Crystal	Symmetry	System	Theory	Remark	Result
Hf2TiS6	C2/m	-	r2SCAN+rVV10	doubtful	lowest zone-center optical phonon frequency (negative if imaginary) 35.62 cm⁻¹
Ir3Ga2B	Pmm2	-	PET-OMat-S (machine-learned potential)	without LO-TO splitting	ω_max(Γ) 604 cm⁻¹
AgAlTe2	Pmn2_1	-1.6% biaxial strain in the (100) plane	SCAN+rVV10	-	ΔE vs. the undeformed cell 3.950 meV per atom; mean in-plane stress (negative in compression) -1.176 GPa
Rb2SrCd2O4	C2/m	on the lattice of Rb2BaCd2O4	r2SCAN	-	low-frequency dielectric constant 10.5
Pd2AgAu	P2/m	-	LDA	-	cell volume per atom 15.2 Å³/atom
In2AlBN4	I-4	-1% uniaxial strain along [110]	PBEsol	-	cell volume per atom 11.0 Å³/atom
BaMnO2	Cmcm	on the lattice of BaCuO2	PBEsol	-	calculated bandgap 0.00 eV
B19 MoRh	-	-1.2% uniaxial strain along [010]	HISS	-	cell volume per atom 14.0 Å³/atom
NbCoNiAl	F-43m	+1% uniaxial strain along [111]	optB88-vdW	-	electronic DOS in a window of about ±0.2 eV centered on the Fermi energy 0.990 states/eV per atom; mean Fermi speed 2.159 10⁵ m/s; spin polarisation in the vicinity of the Fermi level -25.91 %; largest local magnetic moment (spin contribution) 0.561 μ_B
SnZrSi2O7	C2	-	r2SCAN	-	calculated minimum direct band gap 3.487 eV
CoNiSn4	P4/mmm	-	SevenNet-0 (machine-learned potential)	-	lowest zone-center optical phonon frequency (negative if imaginary) 29.74 cm⁻¹
Li2Ag2SeS	Pm	-	HSE06	doubtful: it includes the strain energy of another functional's geometry	formation energy referenced to the Pmn21 phases of LiAgS and LiAgSe 3.626 meV per atom